Relaxed structures from a DFT study of an Al vacancy near the interface of Si3N4 on the polar faces of Al0.25Ga0.75N

They can include metastable forms and reference structures, such as a clean host or a free molecule. Learned potentials proposed many of the starting structures, and made any amorphous part.

A periodic cell (Al39Ga110H42N292Si100, charge +3), relaxed in HSE06:
583
Lattice="11.0371 11.4701 0 -11.9201 11.4701 0 -0.3003 -0.2072 23.7841" pbc="T T T"
H 7.395 10.215 0.038
H -4.232 10.332 0.012
N 0.033 6.634 0.527
N -1.736 12.68 0.467
N 9.758 12.676 0.475
N -0.405 18.107 0.532
N -2.305 4.412 0.674
N -2.75 15.887 0.677
N 0.753 3.532 0.834
N 2.101 8.896 0.815
N -0.935 9.684 0.804
N -7.176 11.083 0.767
N 4.301 11.075 0.782
N -4.94 13.464 0.809
N 6.558 13.462 0.833
N -8.091 14.194 0.832
N 3.385 14.196 0.822
N 0.302 14.999 0.83
N -5.836 16.512 0.776
N 5.646 16.5 0.756
N 1.686 20.376 0.835
N -1.35 21.155 0.826
N -3.179 7.377 0.911
N -6.237 8.046 0.905
N 5.252 8.041 0.927
N -3.621 18.852 0.939
N 3.11 5.816 0.996
N -4.025 10.429 0.995
N 7.49 10.402 1.026
N -10.281 11.893 0.962
N 1.173 11.895 0.959
N 2.656 17.282 0.975
Ga -3.186 13.976 1.229
Ga 8.327 13.978 1.224
Al 0.413 1.689 1.347
Ga -1.345 7.861 1.323
Al -2.246 10.975 1.297
Al 9.274 10.977 1.317
Ga 6.13 11.737 1.338
Al -0.064 13.163 1.34
Ga -1.776 19.331 1.322
Ga -0.525 4.881 1.384
Ga -3.646 5.581 1.428
Ga 1.77 7.043 1.369
Ga 3.872 9.288 1.432
Al 0.811 10.187 1.393
Ga -5.392 11.755 1.417
Ga -8.552 12.371 1.428
Ga 2.892 12.389 1.363
Ga -6.242 14.674 1.396
Ga 5.239 14.678 1.375
Ga 2.12 15.574 1.44
Ga -0.975 16.352 1.383
Ga -4.089 17.043 1.439
Al 4.324 17.748 1.44
Ga 1.343 18.533 1.359
Al 0.408 21.665 1.412
Ga 2.579 4.098 1.457
Al 4.769 6.274 1.479
Ga -4.495 8.639 1.532
Ga -7.575 9.337 1.485
Ga 6.983 8.62 1.583
N -2.679 2.517 3.248
N -2.267 10.944 3.219
N 9.242 10.944 3.241
N -3.14 13.999 3.246
N 0.364 1.765 3.269
N -0.515 4.851 3.301
N 1.72 7.112 3.349
N -1.383 7.844 3.287
N 0.834 10.088 3.293
N -0.103 13.237 3.262
N -0.961 16.323 3.303
N -1.818 19.317 3.292
N 0.43 21.551 3.323
N 2.576 4.067 3.41
N -3.655 5.549 3.357
N -6.649 6.332 3.366
N 4.825 6.385 3.433
N -4.533 8.619 3.442
N -7.578 9.327 3.413
N 3.867 9.323 3.403
N -5.401 11.689 3.368
N 6.097 11.668 3.382
N -8.423 12.437 3.379
N 3.03 12.436 3.385
N -6.267 14.821 3.363
N 5.216 14.793 3.351
N 2.126 15.524 3.398
N -4.1 17.028 3.371
N 1.29 18.59 3.363
N 6.93 8.622 3.508
Ga 4.326 11.127 3.641
Ga -1.363 1.255 3.931
Ga -2.271 4.301 3.929
Al 3.026 5.847 3.915
Ga -0.955 9.651 3.921
Ga 7.493 10.431 3.948
Ga -10.224 11.924 3.903
Ga 1.198 11.908 3.864
Ga -1.85 12.715 3.919
Ga -4.934 13.497 3.914
Ga 6.569 13.506 3.876
Ga 0.348 14.997 3.947
Ga -2.722 15.759 3.942
Al 2.602 17.31 3.888
Ga -1.349 21.114 3.918
Ga 0.805 3.532 3.955
Ga -0.039 6.615 3.993
Ga -3.153 7.35 3.966
Al -6.261 8.086 4.003
Al 2.074 8.852 4.025
Ga -4.039 10.442 3.956
Ga -7.137 11.15 4.027
Ga -8.02 14.235 3.986
Ga 3.46 14.249 3.955
Al -5.836 16.548 3.986
Al 5.649 16.537 3.962
Ga -0.468 18.079 3.98
Ga -3.576 18.803 3.968
Al 1.707 20.328 3.987
Al 5.182 8.138 4.052
N 1.97 8.805 5.833
N 2.567 17.319 5.828
N -1.365 1.233 5.892
N 0.777 3.546 5.915
N -2.227 4.31 5.886
N 2.994 5.862 5.856
N -0.06 6.533 5.946
N -3.153 7.36 5.906
N -6.284 8.126 5.885
N -9.3 8.849 5.891
N -0.997 9.668 5.873
N 7.508 10.444 5.912
N -4.081 10.461 5.911
N -10.218 11.931 5.884
N 1.196 11.927 5.86
N -1.862 12.7 5.877
N -4.947 13.443 5.894
N 6.566 13.444 5.872
N -8.028 14.232 5.931
N 3.463 14.228 5.909
N 0.331 15.009 5.912
N -2.67 15.772 5.898
N 5.666 16.502 5.851
N -5.821 16.555 5.875
N -0.455 18.018 5.934
N -3.552 18.816 5.91
N -1.343 21.104 5.874
N -7.116 11.133 5.98
N 5.177 8.262 6.051
Ga -2.655 2.544 6.504
Ga 2.564 4.056 6.519
Al -0.495 4.797 6.513
Ga -3.604 5.568 6.489
Ga -6.696 6.327 6.506
Al 1.694 7.128 6.459
Ga -1.37 7.876 6.512
Ga -4.506 8.649 6.495
Ga 7.14 8.652 6.548
Al -7.574 9.366 6.518
Ga -10.607 10.146 6.546
Ga 0.818 10.093 6.502
Ga -2.303 10.916 6.531
Ga 9.332 10.917 6.548
Al -5.385 11.69 6.524
Ga -0.142 13.222 6.545
Ga -3.183 13.974 6.508
Ga -6.26 14.733 6.532
Ga 5.24 14.741 6.534
Ga 2.103 15.579 6.511
Al -0.94 16.272 6.519
Ga -4.039 17.017 6.507
Al 1.294 18.57 6.482
Ga -1.758 19.331 6.536
Ga 0.416 1.744 6.555
Ga 4.732 6.286 6.565
Al 6.523 11.79 6.627
Ga -8.461 12.439 6.56
Ga 2.694 12.693 6.638
N 4.605 9.361 6.699
N 4.433 9.316 7.944
N -2.71 2.492 8.441
N -0.487 4.765 8.413
N -3.648 5.543 8.425
N 1.733 7.08 8.38
N -4.532 8.621 8.442
N -7.548 9.323 8.407
N -5.386 11.683 8.43
N 6.149 11.694 8.412
N -3.161 13.966 8.45
N -0.917 16.25 8.414
N -4.079 17.011 8.44
N 1.304 18.554 8.372
N 0.428 1.694 8.524
N 2.613 4.005 8.483
N -6.646 6.305 8.465
N 4.838 6.261 8.493
N -1.371 7.905 8.467
N 7.046 8.604 8.458
N -10.615 10.184 8.517
N 0.825 10.188 8.506
N -2.286 10.92 8.487
N 9.242 10.91 8.491
N 2.983 12.449 8.488
N -8.493 12.468 8.522
N -0.021 13.158 8.512
N -6.283 14.738 8.489
N 5.198 14.744 8.481
N 2.177 15.461 8.466
N -1.772 19.371 8.473
Ga -2.278 4.309 9.034
Ga -0.08 6.558 9.02
Ga -3.173 7.355 9.011
Al 5.378 7.954 9.016
Al -6.253 8.085 9.026
Ga 4.363 11.166 8.968
Ga -2.705 15.761 9.036
Ga -0.448 18.056 9.033
Ga -3.524 18.783 9.041
Ga -1.367 1.235 9.119
Ga 0.852 3.502 9.139
Al -5.365 5.038 9.053
Ga 3.019 5.79 9.117
Ga -9.308 8.849 9.113
Ga -4.07 10.404 9.088
Ga 7.496 10.382 9.126
Ga -7.167 11.128 9.065
Ga -1.845 12.7 9.115
Ga -4.937 13.453 9.097
Ga 6.565 13.51 9.117
Al -8.018 14.218 9.107
Al 3.474 14.253 9.117
Ga 0.403 14.978 9.133
Al -5.787 16.454 9.069
Ga 2.593 17.283 9.093
Ga 1.815 8.755 9.211
Ga -0.987 9.694 9.196
Al -10.189 11.916 9.171
Al 1.241 11.9 9.181
Ga -1.324 21.153 9.209
N -2.282 4.301 10.95
N -5.349 4.982 10.942
N -0.013 6.63 10.941
N -3.136 7.368 10.917
N -6.265 8.071 10.911
N 5.217 8.078 10.863
N 4.28 10.999 10.885
N -3.562 18.836 10.934
N 2.97 5.831 11.047
N -4.049 10.401 11.048
N -7.211 11.037 11.003
N -8.012 14.227 11.003
N 3.467 14.211 10.992
N -2.715 15.773 10.953
N -5.78 16.456 10.953
N 2.529 17.293 11.033
N -0.449 18.097 10.951
N -1.407 1.285 11.052
N 0.824 3.487 11.13
N -9.295 8.793 11.075
N 2.171 8.792 11.069
N 7.444 10.402 11.053
N -10.231 11.911 11.087
N 1.241 11.902 11.072
N -1.85 12.755 11.052
N -4.877 13.441 11.063
N 6.598 13.439 11.058
N 0.384 14.952 11.122
N -0.926 9.745 11.209
N -1.355 21.215 11.214
Ga -0.509 4.849 11.538
Ga -0.946 16.326 11.539
Al -2.682 2.571 11.587
Ga -3.618 5.611 11.588
Ga 4.79 6.245 11.563
Ga -6.692 6.263 11.562
Ga -1.388 7.885 11.608
Ga -4.497 8.585 11.566
Ga 7.002 8.58 11.569
Al 3.936 9.24 11.575
Al -7.547 9.254 11.606
Ga -5.457 11.628 11.6
Ga 6.029 11.624 11.578
Al -0.092 13.171 11.65
Al -3.132 14.041 11.585
Ga -6.247 14.68 11.647
Ga 5.229 14.692 11.648
Ga -4.048 17.072 11.598
Ga -1.803 19.359 11.619
Al 0.362 1.695 11.653
Al 1.666 7.029 11.703
Ga -8.442 12.423 11.71
Ga 3.029 12.41 11.666
Al 1.236 18.531 11.684
Ga 2.61 4.033 11.797
Ga -2.362 11.024 11.777
Ga 9.152 11.021 11.784
Ga 2.161 15.519 11.791
Ga -10.521 10.108 11.88
Ga 0.917 10.121 11.908
H 0.229 1.488 13.227
H 3.235 12.485 13.232
H -0.182 12.943 13.222
H -8.234 12.582 13.287
N -2.537 2.938 13.384
N -4.504 8.265 13.447
N 6.975 8.267 13.441
N -5.824 11.496 13.43
N 5.648 11.491 13.401
N -2.971 14.411 13.385
N -0.682 5.191 13.455
N -3.401 5.759 13.495
N -6.467 6.094 13.453
N 5.01 6.1 13.452
N 1.382 7.155 13.548
N -1.494 7.804 13.493
N 4.052 8.684 13.519
N -1.121 16.662 13.459
N -3.841 17.23 13.503
N 0.949 18.62 13.55
N -1.93 19.275 13.502
N -7.423 8.68 13.552
N 2.948 4.282 13.662
N -6.346 14.606 13.736
N 5.128 14.595 13.727
N 2.507 15.74 13.657
N -9.905 9.828 13.812
N 1.564 9.83 13.805
N -2.896 11.468 13.806
N 8.588 11.458 13.8
H -0.019 4.527 13.887
Si -2.328 4.558 13.937
H -7.215 9.611 13.946
H 4.257 9.617 13.913
H 6.098 14.852 13.943
Si -2.764 16.029 13.94
H -0.459 15.997 13.889
Si -3.091 7.403 14.012
Si -5.994 7.607 14.045
Si 5.486 7.608 14.041
H -5.377 14.863 13.954
Si -3.525 18.872 14.014
Si -0.226 6.833 14.123
Si -0.655 18.303 14.125
Si -7.371 16.118 14.223
Si 4.104 16.12 14.221
H 0.456 2.642 14.315
Si 2.378 8.344 14.312
H 0.012 14.11 14.319
Si 1.941 19.812 14.319
H -2.158 10.979 14.364
H 9.323 10.969 14.367
Si -4.522 11.191 14.493
Si 6.957 11.177 14.472
Si -6.302 12.822 14.47
Si 5.186 12.818 14.464
Si -3.074 13.195 14.574
Si 8.411 13.186 14.567
N 0.555 3.39 15.009
N 0.113 14.857 15.012
Si 2.174 3.906 15.132
Si -10.577 10.605 15.11
Si 0.895 10.605 15.111
N 6.83 12.841 15.136
Si 1.731 15.375 15.131
N -4.65 12.858 15.155
N -10.388 12.277 15.378
N 1.091 12.275 15.378
N -0.805 10.654 15.527
N -1.245 22.123 15.526
N -2.276 4.309 15.6
N -2.716 15.78 15.604
N 5.683 7.66 15.746
N -3.021 7.852 15.712
N -8.547 14.219 15.708
N 2.932 14.214 15.703
N -3.463 19.323 15.714
N -1.373 1.835 15.763
N -5.794 7.654 15.753
N -4.893 10.179 15.789
N 6.583 10.176 15.776
N 4.224 11.947 15.757
N -7.256 11.951 15.773
N -1.814 13.307 15.767
N -0.393 6.787 15.867
N -7.221 16.313 15.949
N 4.257 16.307 15.947
N -0.834 18.256 15.87
Si -0.86 3.457 16.03
N -8.673 8.047 16.006
N 2.81 8.055 15.991
Si -1.301 14.928 16.035
Si -0.09 0.807 16.137
Si -0.534 12.279 16.139
Si -8.893 12.657 16.146
Si 2.585 12.655 16.143
H -2.444 5.097 16.21
H -2.887 16.567 16.215
N 1.942 5.26 16.251
Si -4.449 8.59 16.293
Si 7.03 8.59 16.293
N 1.5 16.725 16.253
Si -7.109 7.934 16.748
Si 4.369 7.935 16.744
N -10.197 10.02 16.744
N 1.278 10.015 16.739
Si -1.68 7.582 16.75
Si -6.21 10.87 16.781
Si 5.269 10.868 16.773
Si -7.387 14.822 16.848
Si 4.089 14.819 16.844
Si -2.119 19.052 16.752
H -5.503 13.537 16.935
H 5.974 13.532 16.934
Si 0.486 5.751 17.009
Si 0.045 17.221 17.012
Si 3.434 5.401 17.057
Si -0.372 10.198 17.148
Si 2.993 16.87 17.058
Si -0.81 21.668 17.147
Si -8.972 9.165 17.447
Si 2.507 9.167 17.446
N -7.24 9.58 17.375
N 4.237 9.582 17.371
N -0.412 4.216 17.469
N -0.854 15.688 17.474
N -6.232 13.84 17.586
N 5.242 13.831 17.581
H -4.673 6.052 17.697
H -5.117 17.53 17.706
N -1.187 8.916 17.786
N -9.331 12.836 17.789
N 2.154 12.829 17.788
N -1.627 20.387 17.787
N -0.145 0.314 17.857
N -2.081 6.43 17.942
N 4.044 6.715 17.949
N -0.584 11.784 17.858
N -2.525 17.905 17.948
N -4.402 8.772 18.006
N 7.072 8.775 18.005
N -5.081 11.597 18.033
N 6.395 11.593 18.027
N 3.608 18.177 17.952
N 3.492 4.016 18.062
N 3.051 15.48 18.06
H -9.887 12.099 18.194
H 1.587 12.097 18.186
N 0.599 6.753 18.438
N 0.156 18.222 18.442
H -3.185 13.622 18.534
H 8.302 13.619 18.526
Si -3.552 5.997 18.651
Si -4.116 10.366 18.73
Si 7.364 10.367 18.73
Si -3.995 17.471 18.659
Si -9.249 14.209 18.798
Si 2.227 14.206 18.797
Si -1.417 3.895 18.908
Si -1.863 15.368 18.912
N -1.828 2.213 18.976
Si -6.018 12.758 19.014
Si 5.46 12.752 19.009
N -2.273 13.685 18.974
N -3.125 4.433 19.2
Si -0.915 6.519 19.226
N -9.371 8.851 19.183
N 2.105 8.854 19.181
N -3.568 15.909 19.21
Si -1.358 17.992 19.233
Si -1.115 0.688 19.27
N -2.507 10.678 19.349
Si -1.562 12.159 19.27
N 8.972 10.678 19.351
Si -1.378 9.302 19.485
Si -1.815 20.774 19.486
Si -4.982 8.129 19.568
Si 6.494 8.132 19.569
Si 4.266 6.287 19.672
Si 3.827 17.758 19.672
N 1.297 3.038 19.826
Si 1.597 7.272 19.784
N -6.941 11.414 19.813
N 4.534 11.412 19.816
N 0.854 14.508 19.823
Si 1.158 18.743 19.785
N -0.548 4.986 19.934
N -0.993 16.457 19.938
N -8.111 13.775 19.985
N 3.363 13.773 19.989
N -6.503 16.388 20.035
N 4.98 16.382 20.03
N 2.558 5.87 20.125
N -3.986 6.865 20.101
N -6.589 7.931 20.121
N 4.886 7.937 20.119
N 2.117 17.337 20.125
N -4.43 18.343 20.107
N -1.586 7.779 20.168
N -4.843 9.757 20.169
N 6.633 9.762 20.171
N -5.528 13.964 20.232
N 5.951 13.957 20.225
N -2.032 19.255 20.175
Si -4.376 4.059 20.29
Si -4.822 15.534 20.299
N -0.033 9.896 20.435
Si -9.762 10.07 20.421
Si 1.708 10.069 20.419
N -9.783 11.796 20.358
N 1.692 11.795 20.36
N -0.47 21.366 20.435
Si 1.125 4.666 20.466
Si 0.683 16.138 20.464
Si 4.778 9.744 20.648
Si -7.031 14.847 20.616
Si 4.451 14.845 20.607
Si -6.697 9.747 20.65
Si -8.151 12.211 20.654
Si 3.323 12.209 20.653
Si 1.128 1.606 20.903
Si 0.68 13.077 20.9
N -0.491 0.941 20.996
H -0.392 10.707 20.951
N -0.937 12.414 20.995
H -0.827 22.176 20.953
Si -2.792 7.38 21.316
H 0.141 8.228 21.345
Si -3.238 18.857 21.325
H -0.294 19.702 21.346
N 0.692 7.372 21.399
N 0.25 18.841 21.398
N -8.34 9.896 21.517
N 3.132 9.892 21.52
Si -4.218 10.094 21.765
Si 7.254 10.103 21.766
N -4.134 4.323 22.032
N -3.551 11.751 22.012
N 7.929 11.755 22.015
N -4.583 15.806 22.041
N 0.774 4.836 22.182
N -1.939 6.033 22.211
N -3.28 8.746 22.178
N 8.185 8.753 22.192
H 7.114 12.332 22.24
N 0.329 16.307 22.182
N -2.384 17.512 22.219
N -5.949 10.153 22.255
N 5.525 10.157 22.261
H -4.363 12.304 22.304
N -7.855 12.418 22.333
N 3.612 12.414 22.341
N -7.418 15.124 22.274
N 4.066 15.12 22.266
Si -1.666 1.261 22.36
N 1.663 2.301 22.396
N -1.373 3.038 22.384
H -6.016 6.152 22.392
H 5.453 6.155 22.404
Si -2.119 12.733 22.361
N 1.218 13.774 22.393
N -1.821 14.513 22.38
Si -0.174 6.243 22.482
Si -0.615 17.717 22.483
Si -2.522 4.411 22.68
Si -2.971 15.887 22.684
Si -7.429 10.834 22.799
Si 4.041 10.828 22.791
Si -6.168 16.233 22.795
Si 5.321 16.23 22.779
Si 0.369 3.356 22.891
Si -8.503 13.889 22.892
Si 2.97 13.899 22.875
Si -0.085 14.828 22.885
H 1.856 8.66 23.578
H -1.306 9.447 23.567
H 1.456 20.159 23.599
H -1.697 20.933 23.587
H -3.53 7.339 23.686
H -6.507 7.895 23.67
H 5.012 7.861 23.691
H -3.986 18.823 23.715
